compound & case & functional & remark & ΔE$_{rxn}$ (electronic) [eV] & free energy change of the reaction at 200 °C, 1 bar of each gas [eV] & free energy change of the reaction at 300 °C, 1 bar of each gas [eV] & free energy change of the reaction at 400 °C, 1 bar of each gas [eV] \\
\hline
reaction TiCl4(g) + 2 SiHCl3(g) + 4 H2(g) → TiSi2(s) + 10 HCl(g) & - & RPBE//rev-vdW-DF2 & this method missed its lab check, putting depositions too far uphill & 7.38 & 5.37 & 4.95 & 4.54 \\
reaction ScCp2Cl(g) + 4 Al(C2H5)3(g) → Al3Sc(s) + AlCl(g) + 2 CpH(g) + 12 C2H4(g) + 5 H2(g) & - & RPBE//rev-vdW-DF2 & this method missed its lab check, putting depositions too far uphill & 11.70 & 0.73 & -1.22 & -3.14 \\
the reaction Ru(acac)2(CO)2(g) + 2 H2(g) → Ru(s) + 9/2 C2H4(g) + 3 CO2(g) & acac: acetylacetonate & r2SCAN+rVV10//rev-vdW-DF2 & this method missed its lab check, putting depositions too far uphill & 2.55 & -0.93 & -1.65 & -2.35 \\
reaction 1/2 [RhCl(PF3)2]2(g) + 1/2 HCOOH(g) → Rh(s) + 2 PF3(g) + 1/2 CO2(g) + HCl(g) & - & RPBE//rev-vdW-DF2 & this method missed its lab check, putting depositions too far uphill & 0.85 & -1.19 & -1.56 & -1.93 \\
the reaction Ir(EtCp)(chd)(g) + 29/2 O2(g) → Ir(s) + 13 CO2(g) + 11/2 H2(g) + 3 H2O(g) & chd: 1,3-cyclohexadiene & RPBE//rev-vdW-DF2 & this method missed its lab check, putting depositions too far uphill & -58.09 & -62.06 & -62.75 & -63.48 \\
the reaction Ti(CH3CH(CH3)O)4(g) + 6 Al(CH3)2Cl(g) → Al3Ti(s) + 3 Al(CH3)Cl2(g) + 4 CH3CHCH2(g) + 4 CO(g) + 8 H2(g) + 5 CH3(g) & - & rev-vdW-DF2 & this method missed its lab check, putting depositions too far uphill & 23.31 & 10.25 & 8.03 & 5.81 \\
the reaction Co(iPr-dad)2(g) + Si2H6(g) → CoSi2(s) + 8/3 CH3CCH(g) + 2 CH3CN(g) + C2H4(g) + 2 HCN(g) + 23/3 H2(g) & iPr-dad: 1,4-diisopropyl-1,4-diazabutadiene & optB88-vdW//rev-vdW-DF2 & this method missed its lab check, putting depositions too far uphill & 10.60 & -0.47 & -2.40 & -4.35 \\
the reaction Co(acac)3(g) + SiH4(g) → CoSi(s) + 9/4 CH3CHCHC(CH3)O(g) + 15/4 CO(g) + 7/2 H2(g) & acac: acetylacetonate & rev-vdW-DF2 & this method missed its lab check, putting depositions too far uphill & 5.11 & -1.20 & -2.35 & -3.50 \\
reaction Ni(dmap)2(g) + 2 SiH4(g) → NiSi2(s) + 2 CH3N(CH3)CH2C(CH3)O(g) + 5 H2(g) & dmap: 1-dimethylamino-2-propoxide & rev-vdW-DF2 & this method missed its lab check, putting depositions too far uphill & -0.41 & -3.69 & -4.27 & -4.87 \\
decomposition reaction Ni(PF$_{3}$)$_{4}$(g) → Ni(s) + 4PF$_{3}$(g) & - & optB88-vdW//rev-vdW-DF2 & this method missed its lab check, putting depositions too far uphill & 1.89 & -0.61 & -1.08 & -1.54 \\
the reaction 5 CoSi(s) + Co(tmeda)Cl2(g) → 3 Co2Si(s) + 1/2 Si3N4(s) + 2 C(s) + 1/2 SiCl4(g) + 4 CH4(g) & tmeda: tetramethylethylenediamine & RPBE//rev-vdW-DF2 & this method missed its lab check, putting depositions too far uphill & -5.00 & -7.55 & -7.98 & -8.42 \\
reaction Rh(CH2CHCH2)3(g) + Al(CH3)3(g) + 7/3 H2(g) → RhAl(s) + 29/9 CH3CHCH2(g) + 7/3 CH4(g) & - & optB88-vdW//rev-vdW-DF2 & this method missed its lab check, putting depositions too far uphill & -5.31 & -5.90 & -6.10 & -6.28 \\
the reaction MoH2(EtCp)2(g) + 2 (CH3)3CNH2(g) → Mo(s) + 2 CH3CN(g) + 9 C2H4(g) & - & rev-vdW-DF2 & this method missed its lab check, putting depositions too far uphill & 8.83 & 1.67 & 0.31 & -1.02 \\
reaction 3 MoH2Cp2(g) + SiH3CH3(g) → Mo3Si(s) + 31/5 CpH(g) + 12/5 H2(g) & - & r2SCAN+rVV10//rev-vdW-DF2 & this method missed its lab check, putting depositions too far uphill & 0.60 & -2.73 & -3.42 & -4.10 \\
reaction TaCl5(g) + 9/2 SiH4(g) → TaSi2(s) + 5/2 SiCl2(g) + 9 H2(g) & - & rev-vdW-DF2 & this method missed its lab check, putting depositions too far uphill & 1.67 & -2.10 & -2.80 & -3.53 \\
reaction 4 [Al(N(CH3)2)3]2(g) + TaI5(g) → Al3Ta(s) + 5 Al(N(CH3)2)2I(g) + 7 HN(CH3)2(g) + 7 CH3NCH2(g) & - & optB88-vdW//rev-vdW-DF2 & this method missed its lab check, putting depositions too far uphill & 17.99 & 5.15 & 2.67 & 0.21 \\